Simulation summary

| formula | space group | case | theory | result |
|---|---|---|---|---|
| Al<sub>4</sub>AuLa | Cmcm | 197Au Mössbauer spectrum | r2SCAN meta-GGA | ΔE<sub>Q</sub>(Au) 0.31 mm/s; V<sub>zz</sub> at the Au nucleus 2.90 ×10²¹ V/m²; η of the EFG at Au 0.27 |
| LiPbAuSe2 | P2/c | 197Au Mössbauer spectrum | r2SCAN+rVV10 | ΔE<sub>Q</sub>(Au) -5.19 mm/s; V<sub>zz</sub> at the Au nucleus -48.9 ×10²¹ V/m²; η of the EFG at Au 0.06 |
| BIrMgRh<sub>2</sub> | P4/mmm | 193Ir Mössbauer spectrum | r2SCAN meta-GGA | ΔE<sub>Q</sub>(Ir) -4.30 mm/s; V<sub>zz</sub> at the Ir nucleus -27.9 ×10²¹ V/m²; η of the EFG at Ir 0.00 |
| AuO<sub>2</sub>Rb<sub>5</sub> | Cmcm | 197Au Mössbauer spectrum | r2SCAN+rVV10 | ΔE<sub>Q</sub>(Au) 0.10 mm/s; V<sub>zz</sub> at the Au nucleus 0.99 ×10²¹ V/m²; η of the EFG at Au 0.12 |
| AuCaInY | P4mm | 197Au Mössbauer spectrum | r2SCAN meta-GGA | ΔE<sub>Q</sub>(Au) 0.41 mm/s; V<sub>zz</sub> at the Au nucleus 3.85 ×10²¹ V/m²; η of the EFG at Au 0.00 |
| AuS<sub>2</sub>Sc | R-3m | 197Au Mössbauer spectrum | r2SCAN meta-GGA | ΔE<sub>Q</sub>(Au) -5.00 mm/s; V<sub>zz</sub> at the Au nucleus -47.1 ×10²¹ V/m²; η of the EFG at Au 0.00 |
| Ca<sub>2</sub>In<sub>3</sub>Ir<sub>2</sub> | C2/m | 193Ir Mössbauer spectrum | r2SCAN meta-GGA | ΔE<sub>Q</sub>(Ir) -3.47 mm/s; V<sub>zz</sub> at the Ir nucleus -20.7 ×10²¹ V/m²; η of the EFG at Ir 0.74 |
| AuBa<sub>4</sub>Bi<sub>2</sub> | R-3m | 197Au Mössbauer spectrum | r2SCAN+rVV10 | ΔE<sub>Q</sub>(Au) -0.06 mm/s; V<sub>zz</sub> at the Au nucleus -0.58 ×10²¹ V/m²; η of the EFG at Au 0.00 |